Calculations on GaNbO4 in C2/m (gap: G0W0) with the Bethe-Salpeter equation (on r2SCAN's bands, from G0W0's gap) yield a calculated first bright exciton energy (based on the G0W0 gap) of 5.18 eV.